## V14SiCH3Se28 (P3, no. 143), element: Se
r2SCAN, initial state alone results
mean Se 3d5/2 core-electron binding energy (CEBE) neglecting final-state effects: 53.22 eV
site-to-site spread (max − min) of Se 3d5/2 binding energies in the initial-state approximation: 0.64 eV